Computed values

With r²SCAN, we obtain for Ir substituting for Mg in MgO2 (Pa-3) (1 in 8) a substitution energy E_sub of 6.68 eV.
With PET-MAD-S 1.6+D3(BJ) (machine-learned potential), we obtain for a Ge atom occupying a Sb lattice site (Ge_Sb) (site 5 of 5) in Ga7As2Sb5 (No. 8) (1 in 15) a substitution energy E_sub of 0.44 eV.
Calculations on a Bi atom occupying a Mn lattice site (Bi_Mn) (site 1 of 2) in MgCuMn3O8 (No. 12) (1 in 6) with r²SCAN (remark: doubtful: it includes the strain energy of another functional's geometry) yield a substitution energy E_sub of 1.49 eV.
Calculations on Hg substituting for Ga (site 2 of 3) in ScFe6Ga6 (C2/m) (1 in 12) with HSE06 (remark: doubtful: it includes the strain energy of another functional's geometry) yield a substitution energy E_sub of 1.17 eV.
With SevenNet-0 (machine-learned potential), we obtain for a P atom occupying a S lattice site (P_S) (site 2 of 2) in In5GaSe4S2 (No. 156) (1 in 6) (remark: doubtful: it includes the strain energy of another functional's geometry) a substitution energy E_sub of 1.30 eV.
With r²SCAN, we obtain for Ag substituting for Pd in Pt5Pd2Zn (Pbam) (1 in 8) a substitution energy E_sub of 0.34 eV.
Calculations on a S atom occupying a N lattice site (S_N) in ordered Sc1.5Al0.5N (No. 194) (1 in 16) with MACE-MPA-0 (machine-learned potential) yield a substitution energy E_sub of 1.33 eV.
With MACE-MPA-0+D3(BJ) (machine-learned potential), we obtain for a Ge atom occupying a C lattice site (Ge_C) in copper(I) dicyanamide (No. 63) (1 in 12) a substitution energy E_sub of 0.83 eV.